Simulation summary

Within r2SCAN, La2Ir2Ga in C2/c is found to have a small-sphere absorption in water over the 400–700 nm range of 13 μm²/μm³ and a small-sphere absorption in water over the 700–1350 nm range of 4.8 μm²/μm³.
Within r2SCAN, Sr2Mg4GaSn3 in P-4m2, No. 115 is found to have a small-sphere absorption in water over the 400–700 nm range of 11 μm²/μm³ and a small-sphere absorption in water over the 700–1350 nm range of 8.2 μm²/μm³.
Within r2SCAN, Mg2AgAu9 in P4/mmm, No. 123 is found to have a small-sphere absorption in water over the 400–700 nm range of 28 μm²/μm³ and a small-sphere absorption in water over the 700–1350 nm range of 1.2 μm²/μm³.
Nb8C2N in C2/m, No. 12 was studied in r2SCAN, where its small-sphere absorption in water over the 400–700 nm range equals 12 μm²/μm³ and its small-sphere absorption in water over the 700–1350 nm range equals 4.2 μm²/μm³.